Compound & Space group & Functional & Bulk modulus [GPa] \\
\hline
C₆H₁₄ClNO₆ & P2₁ & r2SCAN+rVV10 & 14 \\
Zr3PdN & Cmcm & DFT (r2SCAN) & 163 \\
Zr₂Fe₂GeSiC & Cm & DFT (r2SCAN) & 162 \\
FeCu₂Al₄ & R3̄m & DFT (r2SCAN) & 120 \\